First-principles data

When Hf$_{5}$N$_{4}$ (R$\bar{3}$m) is calculated with r²SCAN, the average volume per atom is 12.9 Å³/atom.